Computed values

## As2 In4 P1 Sb1 (P-42m), neutral In-on-P antisite (In_{P}), 32-atom cell, from the pure elements
DFT-LDA results
remark: doubtful: it includes the strain energy of another functional's geometry
energy of formation: 1.50 eV

## RbKSe5 (Cm), neutral Rb interstitial, 28-atom cell, from the pure elements
r2SCAN meta-GGA results
energy of formation: -0.42 eV

## double perovskite LiLa2RuO6, neutral O self-interstitial (O_{i}), 40-atom cell, from the pure elements
DFT (PBEsol) results
remark: not the ground state
energy of formation: 1.47 eV

## Mo1 Se1 Te1 (P6_3mc), neutral Te vacancy (V_{Te}), 24-atom cell, from the pure elements
HSE06 hybrid DFT results
remark: doubtful: it includes the strain energy of another functional's geometry
energy of formation: 2.71 eV

## Ca1 Mg2 Rh1 (Cmcm), neutral Rh vacancy (V_{Rh}), 32-atom cell, from the pure elements
MACE-MPA-0 (machine-learned potential) results
energy of formation: 1.50 eV

## Cu1 Pd2 Sn1 (P4/mmm), neutral Pd-on-Sn antisite (Pd_{Sn}), 32-atom cell, from the pure elements
HSE06 hybrid DFT results
remark: doubtful: it includes the strain energy of another functional's geometry
energy of formation: 0.38 eV

## As1 Ga2 P1 (Pmc2_1), neutral Ga vacancy (V_{Ga}) (site 3 of 4), 32-atom cell, from the pure elements
N12 results
remark: doubtful: it includes the strain energy of another functional's geometry
energy of formation: 3.56 eV

## Al6 Ti7 (R-3m), neutral Ti vacancy (V_{Ti}) (14-fold site), 52-atom cell, Ti-rich
MS0 results
remark: doubtful: it includes the strain energy of another functional's geometry
energy of formation: 1.98 eV

## Ca3 Pd4 Sr1 (P4/mmm), neutral Sr vacancy (V_{Sr}), 32-atom cell, from the pure elements
DFT (PBEsol) results
energy of formation: 2.65 eV

## Al1 Pt1 Zr1 (P-62c), neutral interstitial Xe atom (Xe_{i}), 36-atom cell, from the pure elements
r2SCAN meta-GGA results
energy of formation: 10.91 eV

## Ga6P2As3Sb (Pmm2), neutral As interstitial, 24-atom cell, from the pure elements
WC results
remark: doubtful: it includes the strain energy of another functional's geometry
energy of formation: 2.77 eV

## H1 Se2 V1, neutral vanadium vacancy (Vac_{V}) in a sheet, 48-atom cell, from the pure elements
DFT-LDA results
remark: doubtful: it includes the strain energy of another functional's geometry
energy of formation: 6.59 eV

## Se8 Sn1 Ta1 Zr2, neutral Sn-on-Se antisite (Sn_{Se}) (site 7 of 8) in a sheet, 36-atom cell, from the pure elements
r2SCAN meta-GGA results
energy of formation: 1.25 eV

## Mn1 O3 Zn2 (Cc), neutral Mn vacancy (V_{Mn}), 36-atom cell, from the pure elements
r²SCAN+rVV10 results
energy of formation: 4.33 eV

## Co1 Mg1 (Fd-3m), neutral Co vacancy (V_{Co}) (site 1 of 2), 24-atom cell, Co-rich
HSE06 hybrid DFT results
remark: doubtful: it includes the strain energy of another functional's geometry
energy of formation: -0.39 eV

## Bi1 Sb1 Sc2 Te6 (Cm), neutral Te vacancy (V_{Te}) (site 4 of 6), 30-atom cell, from the pure elements
r²SCAN+D3(BJ) results
energy of formation: 2.82 eV

## Cu2 Mg1 Pd9 (P4/mmm), neutral Pd vacancy (V_{Pd}) (site 4 of 4), 48-atom cell, from the pure elements
PET-MAD-S 1.6 (machine-learned potential) results
energy of formation: 1.40 eV

## C4 Mo1 Si2 Ti1 (P3m1), neutral C-on-Si antisite (C_{Si}) (site 2 of 2), 32-atom cell, from the pure elements
vdW-DF3-opt1 results
energy of formation: 4.05 eV

## Mo2 Nb1 Re1 S8 (Pmm2), neutral Mo vacancy (V_{Mo}) (site 1 of 2), 24-atom cell, from the pure elements
HSE06+D3(BJ) results
remark: doubtful: it includes the strain energy of another functional's geometry
energy of formation: 6.57 eV

## Al3 Ga2 Sb5 (I-4m2), neutral Ga vacancy (V_{Ga}), 30-atom cell, from the pure elements
DFT-LDA results
remark: doubtful: it includes the strain energy of another functional's geometry
energy of formation: 2.75 eV

## Pb3SnSe2Te2 (R3m), neutral Sn-on-Se antisite (next to 6 Pb), 32-atom cell, from the pure elements
PET-MAD-S 1.6 (machine-learned potential) results
energy of formation: 2.30 eV

## Ge1 La8 Se7 (I4/mmm), neutral interstitial H atom (H_{i}), 32-atom cell, from the pure elements
SG4 results
remark: doubtful: it includes the strain energy of another functional's geometry
energy of formation: -0.07 eV

## HCrO2 (Cc), neutral O interstitial, 32-atom cell, from the pure elements
HSE06 hybrid DFT results
remark: doubtful: it includes the strain energy of another functional's geometry
energy of formation: 3.34 eV

## CdHg4As2I4 (P21), neutral Hg vacancy (site 4 of 4), 44-atom cell, from the pure elements
r2SCAN meta-GGA results
remark: doubtful: it includes the strain energy of another functional's geometry
energy of formation: 2.41 eV

## Au12In3Bi (Amm2), neutral In interstitial, 32-atom cell, from the pure elements
r2SCAN meta-GGA results
remark: doubtful: the cell, or its vacuum, may be too small for this result
energy of formation: 1.30 eV

## Mo3 Nb1 (P4/mmm), neutral Nb vacancy (V_{Nb}), 32-atom cell, Nb-rich
r2SCAN meta-GGA results
energy of formation: 4.56 eV

## Al1 Ge2 Pd7 (I4/mmm), neutral Pd vacancy (V_{Pd}) (11-fold site), 30-atom cell, from the pure elements
r2SCAN meta-GGA results
energy of formation: 1.40 eV

## As1 Hf1 P1 Zr1 (R3m), neutral Zr vacancy (V_{Zr}), 28-atom cell, from the pure elements
MS0 results
remark: doubtful: it includes the strain energy of another functional's geometry
energy of formation: 3.94 eV

## In3Al3P5As (Pmm2), neutral P vacancy (site 3 of 5), 24-atom cell, from the pure elements
DFT (PBEsol) results
energy of formation: 3.80 eV

## TiNb15 (Pm-3m), neutral Nb vacancy (site 1 of 4), 32-atom cell, Ti-rich
DFT (PBEsol) results
energy of formation: 2.62 eV

## Hf2 S6 Ti1, neutral Ti vacancy (V_{Ti}) in a sheet, 36-atom cell, from the pure elements
r2SCAN meta-GGA results
energy of formation: 8.97 eV

## Au1 La2 Pt1 Zn4 (Amm2), neutral Au vacancy (V_{Au}), 32-atom cell, from the pure elements
r2SCAN meta-GGA results
energy of formation: 1.70 eV